Mg₂CdTeSe₂ (Cmc2₁, orthorhombic) was studied in r2SCAN+rVV10, where its rms displacement at 298 K (Te, a) equals 0.120 Å, its rms displacement at 298 K (Te, b) equals 0.127 Å, its rms displacement at 298 K (Te, c) equals 0.132 Å, its rms displacement at 298 K (Se, a) equals 0.122 Å, its rms displacement at 298 K (Se, b) equals 0.119 Å and its rms displacement at 298 K (Se, c) equals 0.123 Å.
NiAlCr₄S₈ (F4̄3m, cubic) was studied in r2SCAN meta-GGA, where its energy of formation equals -1.05 eV/atom.
Within r2SCAN meta-GGA, AgCuSc₂O₄ (P6̄m2, hexagonal) is found to have an electron Frohlich coupling of 1.52, an electron polaron binding of 106 meV, an electron polaron mass of 1.3 m_e, a hole Frohlich coupling of 3.48 and a mean longitudinal polar phonon of 69 meV.
Fe3Al2Si4 (Cmcm) was studied in r2SCAN meta-GGA, where its highest phonon energy equals 62 meV.
Within PBEsol+SOC, NaCl-type tin arsenide is found to have a superconducting temperature at other mu star (0.10) of 1.4 K and a superconducting temperature at other mu star (0.16) of 0.36 K.
Within r2SCAN+U, lead nickel tungstate (Fm3̄m, cubic) (remark: has imaginary modes; without LO-TO splitting) is found to have a top optical phonon of 849 cm-1.
Within r2SCAN+SOC, RhAsP (P2₁/c, monoclinic) (remark: The undoped crystal's own electrons and holes change the coefficient by 10 μV/K or more up to 10¹⁸ per cm³ at 600 K and up to 10¹⁹ at 900 K, and the second set's often at heavier doping and lower temperature too. Those values hang on the gap, and on giving electrons and holes the same relaxation time. r2SCAN usually makes a gap too narrow. HSE06 gives these bands a gap of 0.87 eV) is found to have a undoped carriers of each sign (300 K) of 5.1e+14 per cm³, a undoped carriers of each sign (600 K) of 5.9e+17 per cm³ and a undoped carriers of each sign (900 K) of 8.5e+18 per cm³.
Within r2SCAN meta-GGA, sodium sulfate (Cmcm, orthorhombic) is found to have a highest phonon frequency of 1224 cm-1, a highest longitudinal phonon frequency at gamma of 1224 cm-1, a mean phonon frequency of 432 cm-1, a Debye temperature of the mean phonon frequency of 830 K, a widest phonon gap of 349 cm-1 and a zero point energy of 80.4 meV/atom.
SrCaP2 (P-62m) was studied in r2SCAN and r2SCAN+rVV10, where its refractive indices for light polarised (across c) equals 2.439 and its refractive indices for light polarised (along c) equals 2.956.
AgInGeS₄ (I4̄, tetragonal) (temperature: 600 K) was studied in r2SCAN+rVV10, where its lattice thermal conductivity within one 100 nm grain (a) equals 0.67 W/(m K), its lattice thermal conductivity within one 100 nm grain (b) equals 0.67 W/(m K) and its lattice thermal conductivity within one 100 nm grain (c) equals 0.76 W/(m K).
arsenic triselenide (C2/m, monoclinic) was studied in HSE06+SOC, where its undoped Seebeck coefficient (600 K) equals -525 μV/K and its undoped Seebeck coefficient (900 K) equals -352 μV/K.
Within r2SCAN+SOC, p-type carriers in Na₂Mg₂FeH₈ (Pbam, orthorhombic) (remark: The holes are so heavy that they may hop rather than move in bands, which the calculation assumes) is found to have a highest power factor over relaxation time (300 K) of 5.2 ×10¹⁰ W/(m K² s), a highest power factor over relaxation time (600 K) of 6.4 ×10¹⁰ W/(m K² s) and a highest power factor over relaxation time (900 K) of 7.8 ×10¹⁰ W/(m K² s).